First-principles data

Hf4CO in P2/m, #10
functional: HSE06
lowest optical phonon at the zone centre (negative if imaginary): 84.37 cm⁻¹